When rhombohedral MgPdCl6 in No. 146 is calculated with r2SCAN+rVV10, the formation energy per atom is -1.23 eV atom⁻¹. We ran r2SCAN+rVV10 on SrLu2O2F4 in Aea2 and found that its formation energy per atom is -4.22 eV atom⁻¹.